First-principles data

CuNi(BO3)F in Pna21, no. 33 by r2SCAN+U → enthalpy of formation -1.80 eV per atom
AlTiBO5 in P21, no. 4 by r2SCAN → density ρ 3.85 g/cm^3, signed distance to the hull of all other phases (positive above) 72 meV per atom, atomisation energy per atom 6.61 eV per atom
SrRu2GaGe in Fdd2 by PBE → magnetic moment 0.00 μB/atom
Ba14Mn15GeO35 in F23 by r2SCAN+U → density ρ 5.15 g/cm^3, signed distance to the hull of all other phases (positive above) 99 meV per atom
YNiSi in P4/nmm, no. 129 by r2SCAN → magnetic moment 0.00 μB/atom
Li2Er3Rh5 in R-3m, no. 166 by r2SCAN → enthalpy of formation -0.61 eV per atom
MnFe2TcO6 in R3, no. 146 by r2SCAN+U → density ρ 5.63 g/cm^3
Tl3Cr4F13 in I4/mmm, no. 139 by r2SCAN → maximum magnetic moment on an individual atom 3.06 μB, saturation magnetic polarisation J_s 0.00 T, magnetic energy difference ΔE = E_other − E_FM (lowest-energy other order) -17 meV per magnetic atom